DFT results

SevenNet-0 (machine-learned potential) run on zirconium molybdenum boride (Zr₂MoB₆) [No. 191] finished: min. optical phonon freq. at Γ (imag. as negative) = 155.3 cm^-1
PET-OMAD-S (machine-learned potential) run on Ag1 P1 S4 Sn1 [No. 74] finished: min. optical phonon freq. at Γ (imag. as negative) = -153.2 cm^-1
PBEsol run on Hg1 O6 Si2 Zn1 [No. 146] finished: min. optical phonon freq. at Γ (imag. as negative) = 78.62 cm^-1, mean high-frequency relative permittivity = 4.699, isotropically averaged refractive index n(λ → ∞) = 2.168
r2SCAN+D3(BJ)-ATM run on B6 P1 Sb5 [No. 157], +4.5% shear strain between [11-20] and [0001] finished: min. optical phonon freq. at Γ (imag. as negative) = 103.2 cm^-1
MACE-MPA-0 (machine-learned potential) run on Al1 In3 N3 P1 [No. 156] finished: min. optical phonon freq. at Γ (imag. as negative) = 43.05 cm^-1
MACE-MPA-0 (machine-learned potential) run on IrCu₃ intermetallic [No. 194] finished: min. optical phonon freq. at Γ (imag. as negative) = 62.57 cm^-1
HSE06 run on Mg₄RhCu intermetallic [No. 97] finished: min. optical phonon freq. at Γ (imag. as negative) = 104.7 cm^-1
rVV10 run on S4 Se2 Sn2 Zr1 [No. 8] finished: min. optical phonon freq. at Γ (imag. as negative) = 38.33 cm^-1
SevenNet-0 (machine-learned potential) run on Ga4 Ge1 Sb2 Se1 [No. 121] finished: min. optical phonon freq. at Γ (imag. as negative) = 61.83 cm^-1
PET-OMAD-S (machine-learned potential) run on Nb₂Zn intermetallic [No. 129] finished: min. optical phonon freq. at Γ (imag. as negative) = 51.44 cm^-1
PBEsol run on strontium lead sulfide (Sr₃PbS₄) [No. 47] finished: min. optical phonon freq. at Γ (imag. as negative) = 49.27 cm^-1, mean high-frequency relative permittivity = 6.481, isotropically averaged refractive index n(λ → ∞) = 2.546
PBEsol run on Ge1 Li2 Se3 [No. 44], +1% biaxial strain in the (001) plane finished: min. optical phonon freq. at Γ (imag. as negative) = 41.42 cm^-1